Calculations on trigonal ScGe2SbS5 (P3m1) with DFT (LDA) (remark: doubtful) yield an electron band mass of 0.74 m₀.
With DFT-PBEsol, we obtain for TiO2(B) an electron band mass of 2.01 m₀. Experimentally, TiO2 (anatase, I41/amd) has an electron mass of 1 m_e (single crystal).
Calculations on cubic CdSr3F8 (Pm-3m) with DFT (LDA) yield an electron band mass of 0.56 m₀.
Calculations on tetragonal GaCuI4 (I-4) (+0.75% biaxial strain parallel to (001)) with DFT-PBEsol (remark: doubtful) yield an electron band mass of 0.83 m₀.
With r2SCAN+rVV10, we obtain for FeC2N2O2 (C2/m) an electron band mass of 2.46 m₀.
Calculations on rhombohedral B2NP (R3m) with GFN1-xTB (tight binding) yield an electron band mass of 0.70 m₀.
Calculations on Ga2AlAs3 (Imm2) (+1.6% uniaxial strain along [010]) with DFT-PBE yield an electron band mass of 0.04 m₀.
With RPBE, we obtain for monoclinic ZrSi2O6 (C2) (remark: doubtful) an electron band mass of 3.75 m₀.
Calculations on tetragonal AlAgTe2 (I-42d) (biaxially strained by +2.25% in the (001) plane, cell otherwise fixed) with DFT (LDA) yield an electron band mass of 0.08 m₀.
Calculations on rhombohedral AlGaZnO4 (R3m) (under +1.12% shear between [11-20] and [1-100]) with DFT (LDA) yield an electron band mass of 0.28 m₀.
With PBE+U, we obtain for orthorhombic Hf2ScKO6 (Pmm2) an electron band mass of 0.97 m₀.
Calculations on monoclinic Al2Ga3InN6 (Cm) with DFT (LDA) yield an electron band mass of 0.21 m₀.
With WC, we obtain for hexagonal TlNaO (P6_3mc) an electron band mass of 0.26 m₀.
With GFN1-xTB (tight binding), we obtain for trigonal Mo2S3Se (P3m1) (under uniaxial strain of +3.6% in the [1-100] direction) (remark: doubtful: it relaxed to a cell whose proportions differ from the given one's by over 8%) an electron band mass of 0.80 m₀.
With WC+SOC, we obtain for rhombohedral ZrCdAu6Se6 (R3) an electron band mass of 0.20 m₀.
With rev-vdW-DF2, we obtain for Sn2Pb2SSe3 (Pm) an electron band mass of 0.19 m₀.
With DFT-PBEsol, we obtain for orthorhombic MnS (Cmc2_1) (remark: doubtful) an electron band mass of 1.28 m₀.
With DFT-PBEsol, we obtain for In2ScGa2AlN6 (Cm) (+1% uniaxial strain along [001], other dimensions held) an electron band mass of 0.19 m₀.
Calculations on γ-Si3N4 (Fd-3m) (under an applied pressure of 8 GPa) with PBE+D4 yield an electron band mass of 0.39 m₀. When Si3N4 (amorphous) is measured, the electron mass is 0.5 m_e (film, approximate value).
Calculations on defect chalcopyrite Al2CdTe4 (I-4) (biaxially strained by +3% in the (001) plane, cell otherwise fixed) with r2SCAN+rVV10 yield an electron band mass of 0.23 m₀.
Calculations on Ba2ZrTiO6 (Amm2) (+1% uniaxial strain along [100]) with DFT (LDA) yield an electron band mass of 0.72 m₀.
Calculations on orthorhombic Li3PS2Se2 (Fmm2) with DFT (r2SCAN) yield an electron band mass of 0.62 m₀.
Calculations on orthorhombic SiO2 (Pna2_1) (biaxially strained by +3% in the (001) plane, cell otherwise fixed) with DFT-PBE yield an electron band mass of 0.56 m₀. In experiments on SiO2 (amorphous), the electron mass is 0.5 m_e (film, tunnelling effective mass, thermally grown thin oxide, Fowler-Nordheim tunnelling).
With DFT-PBE, we obtain for rhombohedral Nb2Na2O3Se3 (R3) an electron band mass of 0.98 m₀.